DFT results

| Formula | System | Theory | Remark | Result |
|---|---|---|---|---|
| hydrogenated amorphous silicon carbide (a-SiC:H, 42 at.% H, Si₄₀C₄₄H₆₀ cell) | reaction Si-C + H2O → Si-OH + H-C of one molecule with one Si-C bond, on average for 3 bonds taken as representative | r2SCAN+rVV10 | barely checked against measurements; the glass is a bond-switching model; probably about 0.2 eV too low, to judge by coupled cluster on molecules | transition state energy ETS (referenced to the free gas and pristine glass) 2.54 eV; Ea (from the molecule's lowest state next to the bond) 2.88 eV |
| clean W(110) | reaction Ru(tmm)(CO)3 → C7H5O3Ru* + H* (by C-H scission; Ru(tmm)(CO)3 = tricarbonyl(trimethylenemethane)ruthenium) at a full inhibitor layer of butanethiol (bound by BuSH → C4H9* + S* + ½ H2; 2.7 per nm²), simulation cell cross-section 1.48 nm² | optB88-vdW//r2SCAN+rVV10 | not checked against measurements; an unconfirmed saddle; the inhibitors move aside, over an unknown barrier | ETS relative to the separated reactants 0.47 eV; activation energy Ea referenced to the adsorbed state 1.20 eV; inhibitor-induced shift in transition-state energy (inhibited minus uninhibited surface, each at its best site) 5.05 eV |
| clean Cu(111) | reaction RuO4 → RuO3* + O* at a full inhibitor layer of 1,3-dimethylimidazol-2-ylidene (bound by IMe → C5H7N2* + ½ H2; 3.4 per nm²), less one molecule per cell,, simulation cell cross-section 1.48 nm² | r2SCAN+rVV10 | not checked against measurements; the inhibitors move aside, over an unknown barrier | ETS relative to the separated reactants -3.46 eV; activation energy Ea referenced to the adsorbed state 0.69 eV; inhibitor-induced shift in transition-state energy (inhibited minus uninhibited surface, each at its best site) -0.65 eV; adsorbed-product state energy with respect to the isolated reactants -3.76 eV |
| a-SiO₂ slab with 4.1 surface OH per nm² | reaction [C4H12NSi]* + Ru(dmbd)(CO)3 → [C4H12NSi]Ru(dmbd)(CO)2* + CO (Ru(dmbd)(CO)3 = tricarbonyl(2,3-dimethylbutadiene)ruthenium) at a full inhibitor layer of bis(dimethylamino)dimethylsilane (bound by SiMe2(NMe2)2 + H* → SiC4H12N* + C2H7N; 2.1 per nm²), less one molecule per cell,, simulation cell cross-section 1.45 nm² | ωB97M-V//r2SCAN+rVV10 | not checked against measurements; a higher saddle may lie on the way; an unconfirmed saddle; one patch of a glass that a learned potential made; the reference layer relaxed to a lower form; the slab has a lower form | ETS relative to the separated reactants 1.19 eV; activation energy Ea referenced to the adsorbed state 1.95 eV |
| clean Ru(0001) | reaction [C5H5N]* + Ru(tmm)(CO)3 → [C5H5N]Ru(tmm)(CO)2* + CO (Ru(tmm)(CO)3 = tricarbonyl(trimethylenemethane)ruthenium) at a full inhibitor layer of pyridine (bound by pyridine → pyridine*; 2.5 per nm²), simulation cell cross-section 1.57 nm² | r2SCAN+rVV10 | not checked against measurements; an unconfirmed saddle | ETS relative to the separated reactants 1.04 eV; activation energy Ea referenced to the adsorbed state 1.72 eV |
| a-HfO₂ slab with 6.7 surface OH per nm² | reaction [C6H5N]H* + Ru(EtCp)2 → [C6H5N]Ru(EtCp)* + EtCpH (Ru(EtCp)2 = bis(ethylcyclopentadienyl)ruthenium) at a full inhibitor layer of aniline (bound by aniline + OH* → C6H6N* + H2O; 4.2 per nm²), less one molecule per cell,, simulation cell cross-section 1.19 nm² | optB88-vdW//r2SCAN+rVV10 | not checked against measurements; one patch of a glass that a learned potential made | ETS relative to the separated reactants 1.70 eV; activation energy Ea referenced to the adsorbed state 2.70 eV; adsorbed-product state energy with respect to the isolated reactants 1.11 eV; overall energy change of reaction from isolated reactants to isolated products 1.54 eV |
| F-doped silicon oxide (SiOF) with 7 at.% F (amorphous Si₃₆F₈O₆₈ model) | reaction Si-F + H2 → Si-H + HF of one molecule with one Si-F bond, one bond (r = 1.59 Å) selected for low ETS, attacked Si with r(Si–F) = 1.59 Å and r(Si–O) = 1.61/1.61/1.61 Å, leaving F CN = 1 (Si) | rev-vdW-DF2 on r2SCAN+rVV10 geometries | barely checked against measurements; the glass is a bond-switching model; probably about 0.2 eV too low, to judge by coupled cluster on molecules | transition state energy ETS (referenced to the free gas and pristine glass) 2.41 eV; Ea (from the molecule's lowest state next to the bond) 2.52 eV |
| amorphous Si₃N₄ with 4.3 NH₂ and 4.3 NH per 100 Å² of surface | reaction N-H* + HfCp2Me2 → N-Hf(C5H5)2Me* + CH4 (HfCp2Me2 = bis(cyclopentadienyl)dimethylhafnium) at a full inhibitor layer of acetic acid (bound by AcOH + NH2* → C2H3O2* + NH3; 4.3 per nm²), less one molecule per cell,, simulation cell cross-section 1.16 nm² | rev-vdW-DF2//r2SCAN+rVV10 | not checked against measurements; its edge-sharing tetrahedra may be unusually reactive; one patch of a glass that a learned potential made; the slab has a lower form | ETS relative to the separated reactants 0.85 eV; activation energy Ea referenced to the adsorbed state 1.65 eV; inhibitor-induced shift in transition-state energy (inhibited minus uninhibited surface, each at its best site) 0.67 eV; adsorbed-product state energy with respect to the isolated reactants -1.21 eV; overall energy change of reaction from isolated reactants to isolated products -1.05 eV |
| clean Co(0001) | reaction MoCl5 → MoCl4* + Cl* at a full inhibitor layer of (dimethylamino)trimethylsilane (bound by SiMe3(NMe2) → SiC5H14N* + ½ H2; 2.0 per nm²), less one molecule per cell,, simulation cell cross-section 1.47 nm² | optB88-vdW//r2SCAN+rVV10 | not checked against measurements | ETS relative to the separated reactants -4.52 eV; activation energy Ea referenced to the adsorbed state 0.15 eV; adsorbed-product state energy with respect to the isolated reactants -4.51 eV |
| bare TiN(100) | reaction Ru(EtCp)(dmpd) → Ru(EtCp)* + dmpd* (Ru(EtCp)(dmpd) = (2,4-dimethylpentadienyl)(ethylcyclopentadienyl)ruthenium) at a full inhibitor layer of aniline (bound by aniline → C6H6N* + ½ H2; 4.5 per nm²), less one molecule per cell,, 1.78 nm² cell | optB88-vdW//r2SCAN+rVV10 | not checked against measurements; a structure isn't fully relaxed; from a constrained structure, not a true saddle; the inhibitors move aside, over an unknown barrier | ETS relative to the separated reactants 3.28 eV; inhibitor-induced shift in transition-state energy (inhibited minus uninhibited surface, each at its best site) 3.29 eV |
| amorphous Al2O3 with 7.2 OH per nm² | reaction Si(nPr)Cl3 → Si(nPr)Cl2* + Cl* (Si(nPr)Cl3 = trichloro(propyl)silane), 1.11 nm² cell | HSE06-D3(BJ)//r2SCAN+rVV10 | r2SCAN+rVV10 missed its lab check on barriers; one patch of a glass that a learned potential made; the slab has a lower form | ETS relative to the separated reactants -0.14 eV |
| clean Mo(110) | reaction Mo(CO)6 → Mo(CO)6* (between the inhibitors) at a full inhibitor layer of pyridine (bound by pyridine → C5H4N* + ½ H2; 4.6 per nm²), less one molecule per cell,, simulation cell cross-section 1.54 nm² | r2SCAN+rVV10 | not checked against measurements; the top may be a constrained point on the way into the layer | ETS relative to the separated reactants -0.55 eV |